Calculated properties

When the (100) surface of Mg2Pd (I4/mcm) (12.6 Å film) is calculated with HISS, the calculated bandgap energy is 0.00 eV. We ran r2SCAN on the (010) surface of Y2Zr2O7 (C2/m) (4.7 Å film) and found that its calculated bandgap energy is 3.85 eV.